Q: What does MACE-MPA-0 (machine-learned potential) give for MgVF6 (Fm-3m)?
A: The B<sub>0</sub> is 76 GPa.